Computed values

transition-state theory on optB88-vdW//r2SCAN+rVV10 predicts that (cyclopentadienyl)tris(dimethylamido)hafnium adsorbed on a full inhibitor layer of pyridine (bound by pyridine → C5H4N* + ½ H2; 4.7 per nm²), less one molecule per cell, on bare Cu(111) surface (surface cell area 1.48 nm², p = 10 Pa) (remark: not checked against measurements; with estimated vibrations) has a log10 θ<sub>eq</sub> of the intact molecule at 250 °C, neglecting reactions of -5.4.
LDA predicts that Y–Gd co-doped polar o-phase Hf<sub>0.5</sub>Zr<sub>0.5</sub>O<sub>2</sub> (Pca2_1) with Y on 3.12% and Gd on 3.12% of cation sites, compensated by vacancies on 1.56% of O sites (mechanically free, single Hf<sub>15</sub>Zr<sub>15</sub>YGdO<sub>63</sub> SQS, monodomain, long axis as 1, polarization as 3, sign of P taken from the fluorite reference) (remark: not checked against measurements) has an elastic stiffness C<sub>11</sub> of 394 GPa, an elastic stiffness C<sub>22</sub> of 386 GPa, an elastic stiffness C<sub>33</sub> of 375 GPa, an elastic stiffness C<sub>23</sub> of 132 GPa, an elastic stiffness C<sub>13</sub> of 131 GPa and an elastic stiffness C<sub>12</sub> of 164 GPa.
PBE0-D3(BJ) predicts that gaseous PdBr2 (remark: a ground state's spin is unsure) has a singlet–triplet splitting, E<sub>T</sub> − E<sub>S</sub> of 2.6 kJ/mol.
DD-r2SCAN + one-dimensional multiphonon theory with HSE06 coupling predicts that a vacancy of O in monoclinic ZrO2 (P21/c) (on the O site with 4 Zr neighbours at a mean 2.21 Å, net spin 1 μB at charge +1 and 0 μB at charge 0, in a metastable form at charge +1) (remark: other routes probably dominate; near or past the s-wave limit, so it only shows fast capture; such values missed their lab check badly, and real capture can be far faster) has a σ<sub>n</sub>(T = 300 K) for direct multiphonon capture of an electron at a defect of charge +1 of 1.4e-16 cm².
ωB97X-D3(BJ) gives gaseous SiMe2(iBu) (name: isobutyldimethylsilicon) a center-to-ligand d<sub>min</sub>(Si–C) of 1.882 angstrom, a longest center-to-ligand Si–C distance of 1.888 angstrom, a smallest C–Si–C bond angle of 109 degrees and a largest carbon–silicon–carbon bond angle of 110 degrees.
HSE06 predicts that Li<sub>Hf</sub> in m-HfO<sub>2</sub> (overall spin moment 1 μB when the defect charge is -2, 0 μB when it is -3) (remark: one charge is never the lowest (negative U)) has a (-2/-3) defect level above the top of the valence band of 1.40 eV and a (-2/-3) defect level below the bottom of the conduction band of 4.32 eV.
r²SCAN gives an O atom (bonded to 1 In and 2 Ga; 3.65 Å from the defect) at interstitial H (charge -1; as a hydroxyl; nearest metals Zn at 2.3 Å, Zn at 2.5 Å, In at 2.5 Å, In at 2.8 Å and Ga at 3.0 Å) in amorphous In-Ga-Zn-O (In:Ga:Zn = 3:1:1) (remark: such values missed their lab check; a learned potential made the glass; metals trap two of the electrons, and in HSE06 such forms are almost never as stable as charge +1; includes a lasting rearrangement of the glass) a C_Q (e²qQ/h) of ¹⁷O of 4.02 MHz and an EFG asymmetry parameter η of 0.46.
PBE0-D3(BJ)//ωB97M-V predicts that the gas-phase reaction Mo(O)HF2 → MoOF + HF (remark: not checked against measurements; the products need a change of spin) has a ΔH‡ (298 K), one step of 223.8 kJ/mol.
rev-vdW-DF2 predicts that a (110) slab of RhSi (Pnma) (outer planes as cut: Si/Si/Rh/Rh at depths of 0.0/0.4/0.8/0.9 Å, axes: 5.6 × 3.1 × 6.4 Å) (remark: not checked against measurements) has a surface energy γ (at mid-range chemical potentials) of 1.99 J/m2, a surface energy γ (Si-poor limit) of 2.19 J/m2 and a surface energy γ (Si-rich limit) of 1.79 J/m2.
RPBE on rescaled rev-vdW-DF2 geometries gives Cl/NiSi(010) (Ni–Si-terminated surface) (axes b < a < c, 1.7 Cl atoms/nm², most stable site) (remark: the same calculation in rev-vdW-DF2 missed its lab check on pure metals) an adsorption energy (Cl taken from gaseous HCl minus ½ H2, negative if exothermic) of -0.99 eV.
rev-vdW-DF2 gives the reaction CH3C(CH)CHC(CH)CH3* → CH3C(C)CHC(CH)CH3* + H* on Ru(10-15) (remark: not checked against measurements) a ΔE<sub>rxn</sub> (species adsorbed separately) of -0.78 eV.
RPBE//r2SCAN+rVV10 gives the reaction Si2H6(g) → SiH3* + SiH3* (dissociative adsorption) at the two atoms of one dimer (bare Si and bare Si) on H-terminated Si(001)-(2×1) apart from the reaction site, with one P atom in the nearest equivalent top-layer site not bonded to the reaction site (bare P (no H), cell area 2.36 nm²) (remark: not checked against measurements) an adsorption energy before reaction, E(adsorbed) − E(separated) of 0.10 eV and a ΔE<sub>rxn</sub> from the separated reactants to the product of -1.92 eV.
harmonic transition-state theory on RPBE//rev-vdW-DF2 predicts that Al–ligand bond cleavage on Al-terminated γ-TiAl(110) (Al(CH<sub>3</sub>CH(CH<sub>2</sub>)CH<sub>3</sub>)2F* → Al(CH<sub>3</sub>CH(CH<sub>2</sub>)CH<sub>3</sub>)F* + CH<sub>3</sub>CH(CH<sub>2</sub>)CH<sub>3</sub>*) has a log₁₀ of the forward rate constant k<sub>f</sub> (s⁻¹) at 200 °C of 11.7, a log₁₀ of the forward rate constant k<sub>f</sub> (s⁻¹) at 300 °C of 11.8, a log₁₀ of the forward rate constant k<sub>f</sub> (s⁻¹) at 400 °C of 12.0, a lg(k<sub>rev</sub>/s⁻¹) at 300 °C, site-normalised, unit coverages of 8.6 and a log10 γ at 300 °C, γ = reaction probability per gas-surface collision of -4.3.
a collision-limit estimate on r2SCAN-D4//PBE0-D3(BJ) predicts that the gas-phase reaction GeMe4 → GeMe3 + Me (remark: not checked against measurements) has a log10 of the upper limit to the high-pressure-limit rate constant (s⁻¹) at 200 °C of -15.3, a log10 of the upper limit to the high-pressure-limit rate constant (s⁻¹) at 300 °C of -9.4 and a log10 of the upper limit to the high-pressure-limit rate constant (s⁻¹) at 400 °C of -5.2.
RPBE//rev-vdW-DF2 predicts that the conversion of ZnF* + H* to Zn* + HF* over the tungsten (110) surface (remark: the saddle is only one stage's, and another may be higher; DFT didn't follow the whole path) has an activation energy relative to the separately adsorbed reactants of 1.37 eV.
r²SCAN gives an In atom (bonded to 6 O; 2.90 Å from the defect) at interstitial H (charge -1; as a hydroxyl; nearest metals Ga at 2.4 Å, Zn at 2.6 Å, Zn at 2.8 Å, In at 2.9 Å and Ga at 3.0 Å) in amorphous In-Ga-Zn oxide (In:Ga:Zn = 4:2:3) (remark: such values missed their lab check, which had only other elements; a learned potential made the glass; metals trap two of the electrons, and in HSE06 such forms are almost never as stable as charge +1) a ¹¹⁵In C_Q of -161 MHz and an EFG asymmetry parameter η of 0.78.
r2SCAN+rVV10 predicts that tBuCOOH adsorbed on bare TiN(100) (coverage 0.86 × 10¹⁴ cm⁻², molecular state) (remark: at best metastable, as a reacted form is lower in r2SCAN+rVV10) has an E<sub>def</sub>,surf of 1.02 eV, a distortion energy of the adsorbate, E<sub>dist</sub>,ads of 2.92 eV, an interaction energy (E<sub>int</sub>) of the distorted fragments, adsorbate and surface of -5.25 eV and a nonlocal correlation contribution to the adsorption energy (dispersion) of -0.59 eV.
r2SCAN+rVV10 predicts that rutile TiO2 ((001) film strained 25% of the way to the lattice of WO2, space group I-4) (remark: not checked against measurements; its symmetry isn't settled) has an elastic strain energy relative to the stress-free state of 19.0 meV per formula unit, a ½(σ<sub>11</sub> + σ<sub>22</sub>) in the film plane (positive when tensile) of 5.4 GPa and an in-plane biaxial strain (tensile positive) of 1.65 %.
PBE0-D3(BJ) predicts that gaseous Si(CH2SiMe3)F3 has a μ of 2.96 D, an ε<sub>HOMO</sub> of -8.68 eV, a theoretical HOMO-LUMO energy gap of 8.25 eV, a ZPE of 388.4 kJ/mol, a standard molar entropy S°_m(298 K) of 478 J/(mol K) and a harmonic frequency of the strongest IR band of 860 cm^-1.
LDA predicts that a rutile TiO<sub>2</sub> supercell (8 formula units) with 1 Ca substituting for Ti and 2 F for O (most stable ordering identified (P1), optimized at zero stress, undistorted rutile axes labeled so that a ≤ b) (remark: not checked against measurements; the cell is polar, so this may be a frozen ferroelectric's response; undoped rutile TiO2 comes out much too soft; includes local shifts around the defects) has a polarization P from ionic displacements and formal charges of 15.7 μC cm⁻².
transition-state theory on optB88-vdW//r2SCAN+rVV10 (no better than guessing on published processes) predicts that the initial uptake of SnCl4 with no inhibitor on bare Si(100), with buckled dimers (p(2×2)) versus amorphous Si2N2O with 1.7 NH2, 3.4 OH and 3.4 NH per nm² (precursor pressure of 10 Pa) (remark: r2SCAN+rVV10 missed its lab check on sticking probabilities; first steps on ideal surfaces, not a film's selectivity; one patch of a glass that a learned potential made; the slab has a lower form; this approach missed its lab check on selectivity; uptake on Si2N2O may be too high; uptake on bare Si may be too high) has a log10 R<sub>uptake</sub>(bare Si) − log10 R<sub>uptake</sub>(Si<sub>2</sub>N<sub>2</sub>O) at 250 °C of 1.7, a log10 R<sub>uptake</sub>(bare Si) − log10 R<sub>uptake</sub>(Si<sub>2</sub>N<sub>2</sub>O) at 400 °C of 2.3 and a log10 R<sub>uptake</sub>(bare Si) − log10 R<sub>uptake</sub>(Si<sub>2</sub>N<sub>2</sub>O) at 550 °C of 2.7.
RPBE//rev-vdW-DF2 predicts that the reaction Mo(EtCp)* + O* → Mo(cyclo[C(CH2CH2)CHCHCHCH])* + OH* on Mo(110) (remark: this method puts whole depositions too far uphill) has a ΔE<sub>rxn</sub> (species adsorbed separately) of 0.98 eV.
PBEsol on rescaled r2SCAN geometries gives C<sub>i</sub> in Ni<sub>2</sub>Al<sub>3</sub> (P-3m1) (lowest-energy site, C coordinated by 1 Ni and 4 Al, C from CH<sub>4</sub> with H<sub>2</sub> as by-product) (remark: not checked against measurements) a heat of solution without zero-point correction of 4.17 eV and an E<sub>sol</sub> incl. r2SCAN ZPE of 3.63 eV.
r2SCAN+rVV10 gives monoclinic (P21/c) HfO<sub>2</sub> with La on 6.25% and Sc on 6.25% of cation sites and compensating vacancies on 3.12% of O sites (fully relaxed Hf<sub>28</sub>La<sub>2</sub>Sc<sub>2</sub>O<sub>62</sub> supercell, one special quasi-random structure) a mean Z* of La of 4.23 e, a mean Z* of Hf of 5.09 e, a mean Z* of Sc of 3.89 e and a mean Z* of O of -2.56 e.